Calculated properties

ZrO2 in the tetragonal P42/nmc structure with Al replacing 6.25% of the cations, charge-balanced by vacancies on 1.56% of the O sites, epitaxial constraint: polar phase (111), biaxial strain +3%, orientation of lowest energy for this phase, 1 SQS, Zr30Al2O63 by r2SCAN+rVV10 (remark: not checked against measurements; the tetragonal cell is distorted, and is tetragonal only on average) -> mean optical permittivity 4.89
P21/c monoclinic ZrO2 with 6.25% Y and 3.12% Ge cation-site substitution and 1.56% compensating O-site vacancies, zero stress, one Zr29Y2GeO63 special quasirandom structure (SQS) by HSE06 (remark: not checked against measurements) -> mean optical permittivity 4.40
ZrO2 in the tetragonal P42/nmc structure with In replacing 6.25% of the cations, charge-balanced by vacancies on 1.56% of the O sites, epitaxial constraint: polar phase (111), biaxial strain 0%, orientation of lowest energy for this phase, 1 SQS, Zr30In2O63 by r2SCAN+rVV10 (remark: not checked against measurements) -> mean optical permittivity 5.05
tetragonal (P42/nmc) HfO2 with Y on 6.25% of the cation sites and compensating vacancies on 1.56% of the O sites, clamped to the polar phase's (111) plane at 0% biaxial strain, in its own lowest orientation, one quasi-random Hf30Y2O63 cell by r2SCAN+rVV10 (remark: not checked against measurements; the tetragonal cell is distorted, and is tetragonal only on average) -> mean optical permittivity 4.68